Computed values

Crystal & Symmetry & Functional & Magnetic moment per atom [μ_B/atom] \\
\hline
Ti2Te3 & C2/m & r²SCAN & 0.40 \\
lithium superoxide (LiO2) & P21/c & r²SCAN & 0.33 \\
PuCe2S6 & Immm & r²SCAN & 0.00 \\
Pt3CeSi & P4mm & r²SCAN & 0.00 \\